1. Cu diffusion along the coincidence interface of Ru(0001) with Si-terminated 3C-SiC(111), commensurate 4:3 interface supercell, rotated 30°, SiC strained 1.4%/1.4%: DFT (r2SCAN) (remark: this method missed its lab check; an idealized interface; metastable, as the host can rebuild around the defect) ΔE_seg (reference: most stable solute site in bulk Ru, negative = segregation favored) -0.73 eV
2. cyclo[C(CHCH2)CCHCHCH] adsorbed on Al-terminated NiAl(100): RPBE//rev-vdW-DF2 (remark: the same calculation in rev-vdW-DF2 missed its lab check) ΔE_form (ref. CH4(g) and H2(g)) 7.94 eV